First-principles data

According to DFT-r2SCAN, an isolated [0001] wire in vacuum, 0.95 nm in diameter, of vanadium disilicide (space group P6_222) (modeled as a periodic V12Si24 cell of 36 atoms) (remark: not checked against measurements; magnetic here, unlike the bulk, perhaps spuriously) has an excess energy over the bulk crystal (0 K) of 0.705 eV/atom and an excess energy per nominal surface area (0 K) of 2.15 J/m².
At the DFT-r2SCAN level, a free-standing (100) nanofilm (thickness 0.73 nm) of osmium monosilicide (space group Pm-3m) (5 atomic layers, symmetric Si termination) (remark: not checked against measurements; magnetic here, unlike the bulk, perhaps spuriously) shows an excess energy over the bulk crystal (0 K, surplus atoms referred to diamond Si) of 0.494 eV/atom and an excess energy per nominal surface area (0 K, surplus atoms referred to diamond Si) of 2.29 J/m².
According to PBEsol on rescaled r2SCAN geometries, an isolated [110] wire in vacuum, 1.84 nm in diameter, of titanium nitride (space group Fm-3m) (modeled as a periodic Ti42N42 cell of 84 atoms) (remark: not checked against measurements) has an excess energy over the bulk crystal (0 K) of 0.366 eV/atom and an excess energy per nominal surface area (0 K) of 2.88 J/m².
According to PBEsol on rescaled r2SCAN geometries, a free-standing (111) nanofilm (thickness 0.65 nm) of hafnium nitride (space group Fm-3m) (5 atomic layers, symmetric Hf termination) (remark: not checked against measurements) has an excess energy over the bulk crystal (0 K, surplus atoms referred to Hf metal) of 0.497 eV/atom and an excess energy per nominal surface area (0 K, surplus atoms referred to Hf metal) of 2.28 J/m².
According to DFT-r2SCAN, a free-standing 0.45 nm diameter [110] nanowire of OsAl (space group Pm-3m) (5 atoms per repeat, as Al3Os2) (remark: not checked against measurements; partly reconstructed from the ideal cut; magnetic here, unlike the bulk, perhaps spuriously) has an excess energy over the bulk crystal (0 K, surplus atoms referred to Al metal) of 1.787 eV/atom and an excess energy per nominal surface area (0 K, surplus atoms referred to Al metal) of 2.39 J/m².
According to DFT-r2SCAN, a free-standing (100) nanofilm (thickness 0.18 nm) of trimolybdenum silicide (space group Pm-3n) (1 atomic plane(s), mixed Mo-Si plane exposed top and bottom) (remark: not checked against measurements; partly reconstructed from the ideal cut; magnetic here, unlike the bulk, perhaps spuriously) has an excess energy over the bulk crystal (0 K, surplus atoms referred to diamond Si) of 2.665 eV/atom and an excess energy per nominal surface area (0 K, surplus atoms referred to diamond Si) of 2.68 J/m².
At the RPBE on rescaled r2SCAN geometries level, a free-standing (110) nanofilm (thickness 0.63 nm) of tantalum carbide (space group Fm-3m) (4-atomic-layer-thick film) (remark: not checked against measurements) shows an excess energy over the bulk crystal (0 K) of 0.670 eV/atom and an excess energy per nominal surface area (0 K) of 3.00 J/m².
According to PBEsol on rescaled r2SCAN geometries, a free-standing (100) nanofilm (thickness 0.64 nm) of ditungsten nitride (space group I4_1/amd) (3-atomic-layer-thick film) (remark: not checked against measurements) has an excess energy over the bulk crystal (0 K) of 0.548 eV/atom and an excess energy per nominal surface area (0 K) of 2.36 J/m².